Computed values

## ZnTe (zinc telluride) (R3m), at a (111) biaxial strain of +2%
optB88-vdW results
computed widest DOS gap near the Fermi level EF: 0.823 eV
computed occupied-unoccupied gap: 0.823 eV
measured: unstrained ZnTe (F-43m): band gap 2.26 eV (298 K)

## Li₄GeO₄ (lithium orthogermanate) (Cmcm)
DFT (PBEsol) results
computed widest DOS gap near the Fermi level EF: 4.218 eV
computed occupied-unoccupied gap: 4.218 eV

## Sn3GeO8 (C2/m)
HSE06 hybrid DFT results
computed widest DOS gap near the Fermi level EF: 2.872 eV
computed occupied-unoccupied gap: 2.872 eV

## ordered Ge₀.₄Si₀.₆ (R3m), neutral Li interstitial defect (Liᵢ), 40 atoms/cell
GFN1-xTB (tight binding) results
computed widest DOS gap near the Fermi level EF: 0.357 eV
computed occupied-unoccupied gap: 0.000 eV

## Fe₂TeSO₈F₂ (C2), substitutional Mg impurity at the Fe site (Mg_Fe), 1 out of 4
r2SCAN+rVV10 results
computed widest DOS gap near the Fermi level EF: 0.679 eV
computed occupied-unoccupied gap: 0.679 eV

## ordered Ga₀.₂₅Sc₀.₇₅N (Pmmm), neutral Sc on the Ga site (Sc_Ga), 32 atoms/cell
DFT (PBE) results
computed widest DOS gap near the Fermi level EF: 0.349 eV
computed occupied-unoccupied gap: 0.349 eV

## magnesite (magnesium carbonate), substitutional Cd impurity at the Mg site (Cd_Mg), 1 out of 8
mBJ results
computed widest DOS gap near the Fermi level EF: 7.182 eV
computed occupied-unoccupied gap: 7.182 eV

## ordered TaBr₂.₅Cl₁.₅ (Cm)
HSE06 hybrid DFT results
computed widest DOS gap near the Fermi level EF: 1.870 eV
computed occupied-unoccupied gap: 1.870 eV

## Sc6InN7 (C2/m), neutral Sc vacancy (site 3 of 3), 42-atom cell
PW91 results
computed widest DOS gap near the Fermi level EF: 0.799 eV
computed occupied-unoccupied gap: 0.000 eV

## HfSnSiGeO₈ (I4̄m2), neutral O monovacancy (V_O) (3-fold site), 24 atoms/cell
DFT (PBE) results
computed widest DOS gap near the Fermi level EF: 1.137 eV
computed occupied-unoccupied gap: 1.137 eV

## YVO₄ (yttrium orthovanadate) (I4₁/amd), neutral Y monovacancy (v_Y), 36 atoms/cell
DFT (PBEsol) results
computed widest DOS gap near the Fermi level EF: 2.823 eV
computed occupied-unoccupied gap: 0.000 eV
measured: undoped YVO4 (I41/amd): band gap 3.8 eV

## SiO₂ (silica) (P1), substitutional Ag impurity at the Si site (Ag_Si) (site 2 of 4), 1 out of 8
HSE06@PBE results
computed widest DOS gap near the Fermi level EF: 3.719 eV
computed occupied-unoccupied gap: 0.799 eV
net spin magnetisation per cell: 1 Bohr magnetons
largest single-site spin moment (m_max): 0.150 Bohr magnetons
measured: undoped SiO2 (amorphous): band gap 8.9 eV (approximate)

## MgGaAlO4 (Imma), neutral H interstitial, 28-atom cell
DFT-LDA results
computed widest DOS gap near the Fermi level EF: 3.751 eV
computed occupied-unoccupied gap: 0.000 eV

## ordered W₀.₅Mo₀.₅O₃ (P4cc), substitutional vanadium impurity at the W site, 1 out of 4
DFT (PBEsol) results
computed widest DOS gap near the Fermi level EF: 0.263 eV

## W₂MoS₃Se₃, substitutional P impurity at the Se site (P_Se) (site 3 of 3) in a sheet, doped with 11.1% phosphorus
HSE06 hybrid DFT results
computed widest DOS gap near the Fermi level EF: 1.679 eV
computed occupied-unoccupied gap: 0.556 eV
largest single-site spin moment (m_max): 0.105 Bohr magnetons

## chlorargyrite (silver chloride), substitutional Mg impurity at the Ag site (Mg_Ag), doped with 25% magnesium
DFT (PBEsol) results
computed widest DOS gap near the Fermi level EF: 0.491 eV
computed occupied-unoccupied gap: 0.000 eV
measured: undoped AgCl (Fm-3m): band gap 3.25 eV

## Ga₅AlAs₆ (Pm), neutral Li interstitial defect (Liᵢ), 24 atoms/cell
DFT (PBEsol) results
computed widest DOS gap near the Fermi level EF: 0.603 eV
computed occupied-unoccupied gap: 0.000 eV

## SbSeBr (antimony selenobromide) (Pnma), neutral Se on the Br site (Se_Br), 24 atoms/cell
PBE+D3(BJ) results
remark: doubtful: the moment doesn't fit the electron count, so bands are partly filled on this k-mesh
computed widest DOS gap near the Fermi level EF: 1.024 eV
computed occupied-unoccupied gap: 0.000 eV
measured: undoped SbSeBr (SbSI type, Pnma): band gap 1.84 eV

## ordered Ge₀.₂Si₀.₈ (R3m)
DFT (PBEsol) results
computed widest DOS gap near the Fermi level EF: 0.437 eV
computed occupied-unoccupied gap: 0.437 eV
measured: Ge0.2Si0.8 (alloy, amorphous): optical gap 1.62 eV (film, hydrogenated (a-Si1-xGex:H), glow discharge)

## SrH₄O₃ (Pmc2₁), substitutional Ba impurity at the Sr site (Ba_Sr), 1 out of 4
PBEsol+D3(BJ) results
computed widest DOS gap near the Fermi level EF: 4.285 eV
computed occupied-unoccupied gap: 4.285 eV

## In₂AlN₃ (Cmc2₁), neutral Al monovacancy (V_Al), 24 atoms/cell
HSE06 hybrid DFT results
computed widest DOS gap near the Fermi level EF: 0.923 eV
computed occupied-unoccupied gap: 0.923 eV
net spin magnetisation per cell: 3 Bohr magnetons
largest single-site spin moment (m_max): 0.569 Bohr magnetons

## ordered Si₁.₅Ge₁.₅N₄ (R3), neutral Ge monovacancy (V_Ge), 28 atoms/cell
HSE06 hybrid DFT results
computed widest DOS gap near the Fermi level EF: 2.162 eV
computed occupied-unoccupied gap: 1.391 eV
net spin magnetisation per cell: 4 Bohr magnetons
largest single-site spin moment (m_max): 0.578 Bohr magnetons

## TlGaSSe (P3m1)
HSE03 results
remark: doubtful: the step to a band edge, which was taken from another method's bands, may not hold here
computed widest DOS gap near the Fermi level EF: 0.252 eV
computed occupied-unoccupied gap: 0.252 eV

## Ga6PAs5 (P3m1)
PBE0@PBE results
computed widest DOS gap near the Fermi level EF: 2.066 eV
computed occupied-unoccupied gap: 2.066 eV

## ordered Hf₀.₂₅Zr₀.₅Ti₀.₂₅O₂ (Pm)
r2SCAN meta-GGA results
computed widest DOS gap near the Fermi level EF: 2.999 eV
computed occupied-unoccupied gap: 2.999 eV

## LaLiOS (P4/nmm)
PBE0 results
computed widest DOS gap near the Fermi level EF: 4.886 eV
computed occupied-unoccupied gap: 4.886 eV

## Sc₂PbSnO₆ (R3), neutral Sc monovacancy (V_Sc) (site 1 of 2), 30 atoms/cell
DFT (PBEsol) results
computed widest DOS gap near the Fermi level EF: 1.051 eV
computed occupied-unoccupied gap: 0.000 eV

## ordered NaAgSe₀.₂₅S₀.₂₅Te₀.₅ (I4mm)
LAK results
computed widest DOS gap near the Fermi level EF: 0.924 eV
computed occupied-unoccupied gap: 0.924 eV

## CdZn5S3Se3 (P3m1)
r2SCAN+D3(BJ) results
computed widest DOS gap near the Fermi level EF: 1.339 eV
computed occupied-unoccupied gap: 1.339 eV

## Zn₂HfO₄ (Fd3̄m), substitutional Y impurity at the Hf site (Y_Hf), 1 out of 4
HSE06 hybrid DFT results
computed widest DOS gap near the Fermi level EF: 3.482 eV
computed occupied-unoccupied gap: 0.000 eV
net spin magnetisation per cell: 1 Bohr magnetons
largest single-site spin moment (m_max): 0.130 Bohr magnetons

## Li2Be2GeS (P4mm), neutral Be-on-Ge antisite, 24-atom cell
HSE06 hybrid DFT results
computed widest DOS gap near the Fermi level EF: 0.506 eV
computed occupied-unoccupied gap: 0.000 eV
net spin magnetisation per cell: 0.000 Bohr magnetons
largest single-site spin moment (m_max): 0.000 Bohr magnetons

## MgCdSe2 (P3m1)
DFT-LDA results
computed widest DOS gap near the Fermi level EF: 1.171 eV
computed occupied-unoccupied gap: 1.171 eV